First-principles data

r2SCAN+U run on (100)-oriented monoclinic Ni₂Mn₃O₈ surface [No. 12], terminated by Ni over 4 O finished: tensile surface stress averaged over directions = -1.2 N/m